Br₄Rb₂S [I4/mmm, #139] (+4.5% [100]/[001] shear strain) was studied in evGW@r2SCAN, where its calculated smallest direct gap equals 5.184 eV.

Within hybrid DFT (HSE06), In₂MgSe₂Te₂ [C2, #5] (under biaxial strain of -3.6% in the (001) plane, other dimensions fixed) is found to have a calculated smallest direct gap of 1.810 eV, a hole mass (harmonic mean over directions) of 0.267 m_e, an energy relative to the unstrained cell of 20.48 meV/atom and a mean in-plane stress, positive in tension of -3.050 GPa.

C₅Si₄V [R3m, #160] (keeping the HfSi₄C₅ lattice) was studied in LAK, where its magnetic moment equals 0.10 μB per atom.

In₂NSc₆ [Fm3̄m, #225] ((111)-plane biaxial strain: +3%) was studied in WC, where its density of states within about 0.2 eV of the Fermi level equals 0.996 states/eV per atom.

CuNi₃Pt₄ [P4/mmm, #123] was studied in PBEsol+DMFT, where its largest lasting moment of a d shell in the paramagnet equals 0.366 μB, its largest instantaneous moment of a d shell equals 1.068 μB and its mass enhancement of the quasiparticles equals 1.554.

Within DFT-PBEsol, MoNi₇ [P6̄m2, #187] is found to have a volume of 10.9 Å³ per atom.

TiPt2Al [P4/mmm] (-3% biaxial strain in the (001) plane, other dimensions held) was studied in rev-vdW-DF2, where its density of states within about 0.2 eV of the Fermi level equals 0.568 states/eV per atom, its mean Fermi velocity equals 4.123 10⁵ m/s, its energy relative to the unstrained cell equals 37.57 meV/atom and its mean in-plane stress, positive in tension equals -14.57 GPa.

CSe₂ (carbon diselenide) [P4₂/mnm, #136] was studied in HSE06+D3, where its calculated smallest direct gap equals 3.254 eV, its elastic constant C11 equals 2.76 GPa, its elastic constant C12 equals 2.77 GPa, its elastic constant C13 equals 2.48 GPa, its elastic constant C33 equals 3.89 GPa and its elastic constant C44 equals 0.92 GPa.

cubic ReO3 [Pm-3m] was studied in DFT (r2SCAN), where its density of states within about 0.4 eV of the Fermi level equals 0.218 states/eV per atom, its shear modulus (Hill average) equals 133.3 GPa, its Young's modulus (Hill average) equals 341.4 GPa, its Poisson's ratio (Hill average) equals 0.281, its longitudinal speed of sound in a polycrystal equals 7.746 km/s and its transverse speed of sound in a polycrystal equals 4.277 km/s. As measured, ReO3 (Pm-3m) has a shear modulus of 125.76 GPa (cubic, 293 K, Hill average from single-crystal elastic constants, resonance) and a Poisson's ratio of 0.212 (cubic, 300 K, Hill average from single-crystal elastic constants, ultrasonic pulse).

Co₄In₃Li [P4/mmm, #123] was studied in DFT (LDA) (remark: doubtful: it includes the strain energy of another functional's geometry), where its formation energy equals 0.17 eV per atom.

Within PET-MAD-S 1.6 (machine-learned potential), Ba2Mg2AsSbF2 [P4mm] is found to have a lowest optical phonon at the zone centre (negative if imaginary) of 62.39 cm⁻¹.

Se₅Sn₂TeTi [P3m1, #156] was studied in DFT (r2SCAN), where its density of states within about 0.2 eV of the Fermi level equals 0.218 states/eV per atom.

MnRu₃ [Pmmn, #59] ((001)-plane biaxial strain: +1.2%) was studied in DFT (r2SCAN), where its longest distance from Mn to its first shell of neighbours equals 2.694 Å and its strain normal to the (001) plane equals -0.820 %.

Within DFT-PBEsol, Cu2ZnO4 [Fd-3m] (remark: doubtful: the run may have ended in a false, metastable or unconverged electronic or spin state) is found to have a volume of 10.1 Å³ per atom.

Within MACE-MPA-0 (machine-learned potential), CoNi₄Pt [C2/m, #12] is found to have a shear modulus (Hill average) of 100.2 GPa, a Young's modulus (Hill average) of 260.9 GPa, a Poisson's ratio (Hill average) of 0.301, a longitudinal speed of sound in a polycrystal of 5.552 km/s, a transverse speed of sound in a polycrystal of 2.961 km/s and an elastic Debye temperature of 432.2 K.

Pb₂Po₂S₃Sb₂ [P3̄m1, #164] was studied in HISS, where its calculated smallest direct gap equals 0.487 eV.

Within rVV10, AuSn [P4/mmm] is found to have a formation energy of -0.05 eV per atom. Experimentally, AuSn (nickel arsenide structure, P63/mmc) has a formation enthalpy of -31 kJ/mol.

Within DFT (r2SCAN), BI₃ (boron triiodide) [P6₃/m, #176] (external pressure of 2 GPa) is found to have an electron effective mass of 1.13 electron masses.

Within hybrid DFT (HSE06), As₂Ru₂SeTe [P1̄, #2] (external pressure of 2 GPa) is found to have a calculated smallest direct gap of 1.666 eV.

Co₃SiTe₄ [I4̄2m, #121] was studied in PET-OMat-S (machine-learned potential), where its formation energy equals 0.14 eV per atom.

Al6Te2Se3S [P3m1] was studied in rev-vdW-DF2, where its formation energy equals -0.62 eV per atom.

Within hybrid DFT (HSE06), Mg2AlBiO6 [R3] (+1.6% biaxial strain in the (0001) plane, other dimensions held) is found to have a mean distance to the nearest neighbour of 1.989 Å, a shortest distance from Mg to its first shell of neighbours of 2.049 Å and a longest distance from Mg to its first shell of neighbours of 2.186 Å.

Within HSE06+D3, BiSeBr [P21/m] (on the lattice of BiSeCl) is found to have a mean distance to the nearest neighbour of 2.873 Å and a mean distance from the Br site to its 3 nearest neighbours of 3.054 Å.

Within hybrid DFT (HSE06), Ag2ZnSnS3Te [Cm] is found to have a shortest distance from Ag to its first shell of neighbours of 2.552 Å and a longest distance from Ag to its first shell of neighbours of 2.792 Å.